DFT results

When a TaSe2 contact to single-layer SnSe2 is calculated with r²SCAN+rVV10 with HSE06 band edges (remark: this method failed a lab check: a barrier's change between two contacts, against spectra), the electron barrier is 0.508 eV and the hole barrier is 0.927 eV.

When Ni2P on top of 6H-SiC(0001) is calculated with r²SCAN with HSE06 band edges (remark: this method failed its lab check), the electron barrier is 1.36 eV and the hole barrier is 1.55 eV.

When monolayer ZrS2 on Tl(0001) is calculated with r²SCAN+rVV10 with HSE06 band edges (remark: this method failed a lab check: a barrier's change between two contacts, against spectra), the electron barrier is 0.278 eV and the hole barrier is 1.708 eV.

When VSi2 on top of AlSb(001) is calculated with r²SCAN with HSE06 band edges (remark: this method failed a lab check: a barrier's change between two contacts on one III–V crystal; this method failed a lab check: a barrier's change between two nitrides or other such compounds on Si or Ge), the electron barrier is 1.10 eV and the hole barrier is 0.47 eV.

We ran r²SCAN with hybrid band edges on a-Al0.7Ca0.3O1.35 deposited on SiGe3 (remark: a learned potential made the glass; this method failed its lab check) and found that its electron barrier is 2.536 eV and its hole barrier is 3.516 eV.

When a WSi2(101) (I4/mmm)/BaAgSb(0001) (P63/mmc) Schottky contact is calculated with r²SCAN+rVV10 with HSE06 band edges (remark: this method failed a lab check: a barrier's change between two metals on one substrate), the electron barrier is 0.82 eV and the hole barrier is -0.47 eV.

When MgCu2 on AlGaN2(000-1) is calculated with r²SCAN with HSE06 band edges (remark: this method failed its lab check), the electron barrier is 2.19 eV and the hole barrier is 1.99 eV.

When an Y3Ge4(001) (Cmcm)/Nb2O5(100) (C2/c) Schottky contact is calculated with r²SCAN+rVV10 with HSE06 band edges (remark: this method failed a lab check: a barrier's change between two metals on one substrate), the electron barrier is 0.24 eV and the hole barrier is 3.86 eV.